DFT results

bixbyite In2O3 [Ia-3], H interstitial (H_i), charge-state-specific ground-state geometry by DFT-HSE06 (remark: not checked against measurements) -> ΔE^f (q = +1, E_F = E_v, hydrostatic, ΔV/V_0 = -1.5%) 59 meV, ΔE^f (q = +1, E_F = E_v, hydrostatic, ΔV/V_0 = +1.5%) -58 meV, E_f(ε) − E_f(0) for charge state q = +1 with E_F at the VBM, biaxial strain ε = -2% in the (001) plane, most favorable orientation 52 meV, E_f(ε) − E_f(0) for charge state q = +1 with E_F at the VBM, biaxial strain ε = +2% in the (001) plane, most favorable orientation -80 meV, change in defect formation energy at -1% strain under uniaxial stress along [110] for charge state +1, most favorable orientation, Fermi level at the VBM 5 meV, change in defect formation energy at +1% strain under uniaxial stress along [110] for charge state +1, most favorable orientation, Fermi level at the VBM -18 meV
monoclinic HfO2 [P21/c], Si–N defect pair (Si_Hf–N_i), charge-state-specific ground-state geometry by DFT-HSE06 (remark: the supercell may bias an open shell's anisotropy; not checked against measurements) -> ΔE^f (q = +2, E_F = E_v, hydrostatic, ΔV/V_0 = -1.5%) 102 meV, ΔE^f (q = +2, E_F = E_v, hydrostatic, ΔV/V_0 = +1.5%) -136 meV, change in defect formation energy at -2% biaxial strain in the (001) plane for charge state +2, with the Fermi level at the VBM 23 meV, change in defect formation energy at +2% biaxial strain in the (001) plane for charge state +2, with the Fermi level at the VBM -284 meV, change in defect formation energy at -1% strain under uniaxial stress along [100], charge state +2, Fermi level at the VBM -61 meV, change in defect formation energy at +1% strain under uniaxial stress along [100], charge state +2, Fermi level at the VBM 54 meV
osbornite (NTi), Ag replacing Ti (Ag_Ti) by DFT-PBEsol (remark: not checked against measurements) -> ΔE^f (hydrostatic, ΔV/V_0 = -1.5%) 169 meV, ΔE^f (hydrostatic, ΔV/V_0 = +1.5%) -165 meV, E_f(ε) − E_f(0) for biaxial strain ε = -2% in the (001) plane 350 meV, E_f(ε) − E_f(0) for biaxial strain ε = +2% in the (001) plane -362 meV, formation energy change ΔE_form (uniaxial stress ∥ [100], -1% strain) 72 meV, formation energy change ΔE_form (uniaxial stress ∥ [100], +1% strain) -76 meV
rutile GeO2 [P42/mnm], Mo on Ge's site, in its lowest form at each charge by DFT-HSE06 (remark: not checked against measurements) -> ΔE^f (q = +2, E_F = E_v, hydrostatic, ΔV/V_0 = -1.5%) 155 meV, ΔE^f (q = +2, E_F = E_v, hydrostatic, ΔV/V_0 = +1.5%) -156 meV, change in defect formation energy at -2% biaxial strain in the (001) plane for charge state +2, with the Fermi level at the VBM 240 meV, change in defect formation energy at +2% biaxial strain in the (001) plane for charge state +2, with the Fermi level at the VBM -302 meV, change in defect formation energy at -1% strain under uniaxial stress along [100], charge state +2, Fermi level at the VBM 22 meV, change in defect formation energy at +1% strain under uniaxial stress along [100], charge state +2, Fermi level at the VBM -52 meV